We ran r²SCAN+rVV10 on NaAgTeSe$_3$ (P2$_1$/m) and found that its first-neighbor distance r(Ag–Se) is 2.65 Å, its first-neighbor distance r(Te–Se) is 2.69 Å and its first-neighbor distance r(Na–Se) is 2.87 Å.

When Gd$_3$GaN (Pm$\bar{3}$m) is calculated with r²SCAN, the first-neighbor distance r(Gd–N) is 2.40 Å and the first-neighbor distance r(Gd–Ga) is 3.40 Å.

When HfZrAl4 (F-43m) is calculated with r²SCAN, the NN Al–Al separation is 2.64 Å, the first-neighbor distance r(Hf–Al) is 3.10 Å and the first-neighbor distance r(Zr–Al) is 3.10 Å.

When ScMg$_8$Pd$_6$ (R$\bar{3}$) is calculated with r²SCAN, the first-neighbor distance r(Sc–Pd) is 2.69 Å and the first-neighbor distance r(Mg–Pd) is 2.70 Å.

We ran r²SCAN on Ca$_5$AgAl$_2$ (I4/mcm) and found that its NN Al–Al separation is 2.66 Å, its first-neighbor distance r(Ca–Al) is 3.19 Å and its first-neighbor distance r(Ca–Ag) is 3.41 Å.

We ran r²SCAN+rVV10 on C$_{24}$H$_{24}$N$_4$O$_4$Si (P$\bar{1}$) and found that its first-neighbor distance r(H–C) is 1.08 Å, its first-neighbor distance r(C–O) is 1.19 Å, its first-neighbor distance r(N–C) is 1.19 Å and its first-neighbor distance r(Si–O) is 1.76 Å.

When trigonal Mo$_{2}$RbCs$_{3}$S$_{8}$ (P$\bar{3}$m1) is calculated with r²SCAN+rVV10, the first-neighbor distance r(Mo–S) is 2.16 Å, the first-neighbor distance r(Rb–S) is 3.13 Å and the first-neighbor distance r(Cs–S) is 3.47 Å.

When TlGeSbO6 (P-31c) is calculated with r²SCAN, the first-neighbor distance r(Ge–O) is 1.90 Å, the first-neighbor distance r(Sb–O) is 1.98 Å and the first-neighbor distance r(Tl–O) is 2.29 Å.

When NiCuIn$_4$ (I4/mcm) is calculated with r²SCAN, the first-neighbor distance r(Ni–In) is 2.70 Å and the first-neighbor distance r(Cu–In) is 2.77 Å.

When Mg$_2$IrPd (Fm$\bar{3}$m) is calculated with r²SCAN, the first-neighbor distance r(Mg–Ir) is 2.70 Å and the first-neighbor distance r(Mg–Pd) is 2.70 Å.

We ran r²SCAN on Cs$_2$KGa$_3$F$_{12}$ (R$\bar{3}$m) and found that its first-neighbor distance r(Ga–F) is 1.82 Å, its first-neighbor distance r(K–F) is 2.64 Å and its first-neighbor distance r(Cs–F) is 2.96 Å.

We ran r²SCAN+rVV10 on RbAg$_7$Br$_{12}$ (Im$\bar{3}$) and found that its first-neighbor distance r(Ag–Br) is 2.66 Å and its first-neighbor distance r(Rb–Br) is 3.69 Å.

When Tl$_2$S$_5$ (P2$_1$2$_1$2$_1$) is calculated with r²SCAN+rVV10, the NN S–S separation is 2.05 Å and the first-neighbor distance r(Tl–S) is 3.03 Å.

When Cr$_3$Nb(PO$_4$)$_6$ (R3) is calculated with r²SCAN+U, the first-neighbor distance r(P–O) is 1.52 Å, the first-neighbor distance r(Cr–O) is 1.86 Å and the first-neighbor distance r(Nb–O) is 1.94 Å.

We ran r²SCAN on CaSc2 (P4/nmm) and found that its NN Sc–Sc separation is 3.13 Å and its first-neighbor distance r(Ca–Sc) is 3.62 Å.

We ran r²SCAN on Ta5VIr2 (P-4m2) and found that its first-neighbor distance r(Ta–V) is 2.52 Å, its NN Ta–Ta separation is 2.55 Å and its first-neighbor distance r(Ta–Ir) is 2.81 Å.

When ordered V$_3$In$_{0.25}$Al$_{0.75}$ (Pmmm) is calculated with r²SCAN, the NN V–V separation is 2.36 Å, the first-neighbor distance r(V–Al) is 2.68 Å and the first-neighbor distance r(V–In) is 2.76 Å.

When Ag$_2$PO$_4$ (I4/mmm) is calculated with r²SCAN, the first-neighbor distance r(P–O) is 1.54 Å and the first-neighbor distance r(Ag–O) is 2.24 Å.

When Ba$_7$PtAu$_4$ (Cm) is calculated with r²SCAN, the first-neighbor distance r(Ba–Pt) is 3.14 Å and the first-neighbor distance r(Ba–Au) is 3.25 Å.

When Dy$_2$Ru$_3$Ge$_5$ (Ibam) is calculated with r²SCAN, the first-neighbor distance r(Ru–Ge) is 2.40 Å and the first-neighbor distance r(Dy–Ge) is 2.97 Å.

When Ba$_5$In$_2$Bi$_6$ (Pbam) is calculated with r²SCAN+rVV10, the first-neighbor distance r(In–Bi) is 2.96 Å, the NN Bi–Bi separation is 3.04 Å and the first-neighbor distance r(Ba–Bi) is 3.54 Å.

When Ca$_2$PdCl$_8$ (C2/m) is calculated with r²SCAN+rVV10, the first-neighbor distance r(Pd–Cl) is 2.32 Å and the first-neighbor distance r(Ca–Cl) is 2.60 Å.

We ran r²SCAN on NaHg$_2$AlF$_8$ (C2/m) and found that its first-neighbor distance r(Al–F) is 1.80 Å, its first-neighbor distance r(Na–F) is 2.16 Å and its first-neighbor distance r(Hg–F) is 2.21 Å.

When Hf$_4$Fe$_2$Sn$_5$ (P2/m) is calculated with r²SCAN, the first-neighbor distance r(Hf–Fe) is 2.65 Å, the first-neighbor distance r(Fe–Sn) is 2.66 Å and the NN Sn–Sn separation is 3.02 Å.

When Y2AgSn (Amm2) is calculated with r²SCAN, the first-neighbor distance r(Ag–Sn) is 2.91 Å and the first-neighbor distance r(Y–Ag) is 3.11 Å.

We ran r²SCAN+rVV10 on K$_2$AgPbBr$_6$ (P2$_1$/c) and found that its first-neighbor distance r(Ag–Br) is 2.72 Å, its first-neighbor distance r(Pb–Br) is 2.88 Å and its first-neighbor distance r(K–Br) is 3.29 Å.

We ran r²SCAN on Ni$_4$Zn$_8$In (I4/mmm) and found that its first-neighbor distance r(Ni–Zn) is 2.45 Å and its first-neighbor distance r(Zn–In) is 2.79 Å.

We ran r²SCAN+rVV10 on SrCaSb (I4/mmm) and found that its first-neighbor distance r(Ca–Sb) is 3.32 Å and its first-neighbor distance r(Sr–Sb) is 3.37 Å.

When Ba$_2$CmWO$_6$ (C2/m) is calculated with r²SCAN+U, the first-neighbor distance r(W–O) is 1.92 Å, the Cm–O nearest-neighbor distance is 2.31 Å and the first-neighbor distance r(Ba–O) is 2.76 Å.

When IrSn$_3$Ge (C2/m) is calculated with r²SCAN, the first-neighbor distance r(Ir–Ge) is 2.48 Å and the first-neighbor distance r(Ir–Sn) is 2.71 Å.

We ran r²SCAN+rVV10 on Ba$_8$Bi$_5$Te (I$\bar{4}$) and found that its first-neighbor distance r(Ba–Bi) is 3.53 Å and its first-neighbor distance r(Ba–Te) is 3.53 Å.

We ran r²SCAN on Cr$_5$B$_6$ (Cmmm) and found that its NN B–B separation is 1.71 Å and its first-neighbor distance r(Cr–B) is 2.14 Å.